At the DFT-r2SCAN level, TiMn3Pt4 (Pm-3m) shows an E_form of -0.7 eV/atom.

At the DFT-PBE level, WSe2 (R3m) shows a ρ of 7.67 g/cm3, an energy above the convex hull of competing phases of -561 meV atom⁻¹ and a cohesion energy of 5.11 eV/atom. Experiment gives WSe2 (P63/mmc) a density of 9.32 g/cm³ and a cohesive energy of 5.13 eV per atom (heats of formation).